First-principles data

formula; symmetry; theory; formation energy [eV/atom]
ZrV2O7; R-3, No. 148; r2SCAN meta-GGA; -2.89
ScIrSn4; I4/mcm, No. 140; r2SCAN meta-GGA; -0.32
GeSiS4; I-4, No. 82; r2SCAN+D4; -0.58
NaGaI4; I-4, No. 82; r2SCAN+rVV10; -0.84
RbCu4PoS2; R-3m, No. 166; r2SCAN meta-GGA; -0.35
LiScB2C2; P-3m1, No. 164; r2SCAN meta-GGA; -0.51
BaSrTl6; P4/mmm, No. 123; DFT (PBE); -0.25
Rb2H2TeSe; Pmc21; r2SCAN+rVV10; -0.74